Simulation summary

Crystal & Space group & Functional & Result \\
\hline
TiVB4 & Immm & r2SCAN meta-GGA & ΔH$_{f}$ -0.9 eV/atom \\
Sn$_{6}$STe$_{5}$ & P-3m1 & B3LYP & computed minimum vertical band gap 0.890 eV \\